Computed values

## gaseous Ga(MeCp)Me, name: methyl(methylcyclopentadienyl)gallium
binary-encounter-Bethe (BEB) theory on G0W0 levels//ωB97X-D3(BJ) results
remark: not checked against measurements
Maxwellian-averaged ionization rate coefficient at an electron temperature of 2 eV: 1.3e-15 m³/s
Maxwellian-averaged ionization rate coefficient at an electron temperature of 3 eV: 7.5e-15 m³/s
Maxwellian-averaged ionization rate coefficient at an electron temperature of 5 eV: 3.8e-14 m³/s
Maxwellian-averaged ionization rate coefficient at an electron temperature of 10 eV: 1.7e-13 m³/s

## TiSi (titanium monosilicide) (space group Pnma, orthorhombic), Pᵢ diffusion
PBEsol on rescaled r2SCAN geometries results
remark: not checked against measurements
migration barrier for 3D diffusion without ZPE correction: 2.25 eV
ZPE-corrected 3D migration barrier (ZPE from r2SCAN): 2.24 eV